r2SCAN gives ScTiAu4 (P4/mmm) a shortest Au–Au bond length of 2.79 Å, a nearest-neighbour Ti–Au distance of 2.83 Å and a nearest-neighbour Sc–Au distance of 2.86 Å. r2SCAN+rVV10 gives C₁₈H₁₀F₄I₂OS (P-1) a nearest-neighbour C–H distance of 1.08 Å, a nearest-neighbour C–F distance of 1.33 Å, a shortest C–C bond length of 1.38 Å, a nearest-neighbour O–S distance of 1.51 Å and a nearest-neighbour C–I distance of 2.08 Å. r2SCAN predicts that ScAu₄In (C2/m) has a shortest Au–Au bond length of 2.86 Å, a nearest-neighbour Sc–Au distance of 2.86 Å and a nearest-neighbour Au–In distance of 2.91 Å. r2SCAN predicts that TaBO4 (I41/amd) has a nearest-neighbour B–O distance of 1.47 Å and a nearest-neighbour Ta–O distance of 2.04 Å.